rev-vdW-DF2 run on substitutional P on one Sc site 2.6 Å below the Sc-terminated ScSi(010) surface, axes c < a < b, P relaxes off the site (remark: this method missed its lab check on pure metals) finished: substitution energy (P taken from gaseous PH3 minus 3/2 H2, Sc returned to solid Sc) = 2.46 eV, segregation energy (from the like site 4.8 Å deep, negative if this site is favored) = -0.16 eV
RPBE//rev-vdW-DF2 run on the reaction AlH(CH3)2Cl* + RuCl(CO)3* → Al(CH3)2Cl* + RuHCl(CO)3* on Al-terminated RuAl(100) (remark: this method puts whole depositions too far uphill) finished: reaction energy (each species adsorbed separately) = 0.04 eV